DFT (r2SCAN) predicts that an O atom (bonded to 2 In and 2 Zn; 3.56 Å from the defect) at interstitial H (charge -1; as a hydroxyl; nearest metals In at 2.7 Å, In at 2.8 Å, In at 2.8 Å, Ga at 2.8 Å and Ga at 2.9 Å) in reduced-density amorphous InGaZnO4 (ρ = 4.75 g cm⁻³) (remark: such values missed their lab check; a learned potential made the glass; it may ionize in a larger cell; metals trap two of the electrons, and in HSE06 such forms are almost never as stable as charge +1; includes a lasting rearrangement of the glass) has a C_Q(¹⁷O) of -3.06 MHz and an asymmetry ηQ of the quadrupole coupling tensor of 0.50.
PBEsol ΔSCF on r2SCAN+rVV10 geometries gives a surface N atom (bonded to 2 H and Si, and to In of the adsorbate; donating 2 H bonds to N; 0.1 Å below the adsorbate-free surface's top heavy atom) beside intact adsorbed InCl3 on β-Si3N4 (0001) with surface densities of 6.0 nm⁻² for NH2 and 6.0 nm⁻² for NH (at a coverage of 0.67/nm²) (remark: its lab check passed, but had no case like this) an EB(N 1s) (adsorbate-free surface E_vac = 0, calibrated to one experimental line) of 402.82 eV and a N 1s BE shift from the substrate signal of 2.27 eV.
a collision-limit estimate on ωB97M-V//PBE0-D3(BJ) predicts that the gas-phase reaction HfBr2 → HfBr + Br (remark: not checked against measurements; spin-contaminated; spin-orbit coupling is treated only roughly) has an upper-limit estimate of log10(k∞ / s⁻¹) at T = 200 °C of -32.8, an upper-limit estimate of log10(k∞ / s⁻¹) at T = 300 °C of -24.2 and an upper-limit estimate of log10(k∞ / s⁻¹) at T = 400 °C of -18.2.
optB88-vdW//r2SCAN+rVV10 predicts that the reaction MoO2Br2 → MoOBr2* + O* on clean Ru(0001) surface (supercell area of 1.01 nm²) (remark: r2SCAN+rVV10 missed its lab check on barriers; a higher saddle may lie on the way; a lower path may exist; a structure isn't fully relaxed; the adsorbed molecule has a nearly broken bond) has an energy barrier with respect to the adsorbed state of 1.39 eV.
HSE06 + Boltzmann transport with a constant relaxation time gives TaTe4 (tantalum tetratelluride) (P4/mcc) (r²SCAN geometry) (remark: the same calculation in r2SCAN missed its lab check on Hall coefficients for a constant mean free path; without dispersion, so weakly bound layers or chains may lie too far apart; so anisotropic that a polycrystal's value can lie far from the mean) an ordinary low-field Hall coefficient RH for B ∥ a at 295 K (negative for electrons) of -6.83 ×10⁻¹⁰ m³/C, an ordinary weak-field Hall coefficient at 295 K with the field along the c axis (negative for electron-like carriers) of -34.7 ×10⁻¹⁰ m³/C and an ordinary ⟨RH⟩ (295 K, B → 0, orientation average) of -16.1 ×10⁻¹⁰ m³/C.
r2SCAN+rVV10 gives a free-standing (110) film of 8 cation layers cut from polar orthorhombic (Pca21) ZrO2 (polar axis c, with 2 H2O taken up on each face per 37 Å² cell) (remark: not checked against measurements) a ratio of mid-film to bulk polar displacement along the bulk polar direction of 93 %, a mid-film cation–anion polar displacement (in-plane magnitude) of 0.268 Å and a size of the out-of-plane polar shift between the cation and anion sublattices in the middle of the film of 0.000 Å.
rev-vdW-DF2//r2SCAN+rVV10 predicts that the reaction Mo(cht)(CO)3 → Mo(cht)(CO)2* + CO* (Mo(cht)(CO)3 = tricarbonyl(cycloheptatriene)molybdenum) on bare C54-TiSi2(001) (1.57 nm² cell) (remark: not checked against measurements; other bonds change too; the slab has a lower form) has an E(adsorbed products) − E(separated reactants) of -3.05 eV.
hybrid DFT (HSE06) predicts that diffusion of interstitial chromium in alpha-quartz silicon dioxide (path: the lowest for long-range travel along one line, charge +2) (remark: the supercell may bias an open shell's anisotropy; not checked against measurements) has a lowest eigenvalue of the saddle-point elastic dipole tensor relative to the orientation-averaged ground state (positive for lattice expansion) of -0.6 eV, a middle eigenvalue of ΔP = P_saddle − ⟨P_ground state⟩, with ⟨ ⟩ the average over orientations (positive for lattice expansion) of 0.7 eV and a highest principal value of the activation elastic dipole tensor (saddle point minus orientation-averaged ground state, positive for expansion) of 2.9 eV.
RPBE on r2SCAN geometries gives an excess Ag atom in non-crystalline MoN (optimized from starting points in the largest free-volume pockets, avg. over sites) (remark: the same calculation in r2SCAN missed its lab check; a learned potential made the glass; other atoms move most in some hops; single hops understate the barrier to diffusion) a minimum single-hop barrier of 0.92 eV and a dissolution energy at the saddle point of the lowest-barrier hop, relative to bulk Ag of 3.24 eV.
r2SCAN+rVV10 predicts that the etch step (*Ge)2(*SiH)GeH + Cl2(g) → (*Ge)(*SiH)GeHCl + *GeCl (Cl2 breaking the Ge-Ge back bond) on 2×1-reconstructed Si0.5Ge0.5(100) surface, one H per dimer atom (cell area 1.22 nm²) (remark: one random arrangement of the alloy) has a ΔZPE of adsorption before reaction of 0 eV and a difference in zero-point vibrational energy between the product and the separated reactants of 0.03 eV.
RPBE//rev-vdW-DF2 predicts that AlH(CH3) on the mixed aluminum/scandium-terminated Al3Sc (111) surface (remark: the same calculation in rev-vdW-DF2 missed its lab check; some starts fell apart, so it may be short-lived) has a formation energy with respect to solid Al and gas-phase CH4 of 0.06 eV.
optB88-vdW//rev-vdW-DF2 predicts that the reaction Ta((CH3)3CN)(N(CH3)2)(NH)* → Ta((CH3)3CN)(HN(CH3)2)N* on N-terminated ε-TaN(10-11) (remark: this method puts whole depositions too far uphill) has a ΔE_rxn (species adsorbed separately) of 0.51 eV.
harmonic transition-state theory on rev-vdW-DF2 predicts that the decomposition of adsorbed CH3C(C)(CH2)NH2 to adsorbed CH3C(C)CH2 and NH2 over the Mo/N-terminated (001) surface of β-Mo2N (remark: this method missed its lab check on barriers) has a log10(k1/s⁻¹), forward step, T = 200 °C of 4.6, a log10(k1/s⁻¹), forward step, T = 300 °C of 6.4, a log10(k1/s⁻¹), forward step, T = 400 °C of 7.7 and a log10 of the reverse rate constant in s⁻¹ at 300 °C, per site at unit coverages of 0.4.
r2SCAN+rVV10//rev-vdW-DF2 predicts that the reaction AlHI* → AlI* + H* on Al-terminated γ-TiAl(110) (remark: this method puts whole depositions too far uphill; the slab's lower magnetic state isn't used) has a ΔE_rxn (species adsorbed separately) of -0.55 eV.
RPBE//rev-vdW-DF2 gives CH3NH2 adsorbed on Mo/Si-terminated tetragonal MoSi2(110) (remark: the same calculation in rev-vdW-DF2 missed its lab check) an Ead (negative = bound) of -0.69 eV and a formation energy referenced to gas-phase CH4, NH3 and H2 of 0.47 eV.
DFT (r2SCAN) predicts that the asymmetrical (-6 6 5)/(1 -1 -3) tilt grain boundary formed by a 34.3° relative rotation around [110] in the CsCl-type phase of NiAl (remark: not checked against measurements; a lower structure may exist) has a grain-boundary energy γGB of 1.17 J/m2.